Simulation summary

B2 nickel monoaluminide (#221), uniaxial [111] strain of +2%, laterally clamped | EAM (force field) | elastic strain energy: 2.846 meV atom⁻¹ | σ_uniaxial (tensile > 0): 3.131 GPa
InSbTe3, ultrathin sheet, biaxial strain ε∥ = +2% | SevenNet-l3i5 (machine-learned potential) | elastic strain energy: 4.414 meV atom⁻¹ | mean normal membrane stress (tension positive): 1.071 N/m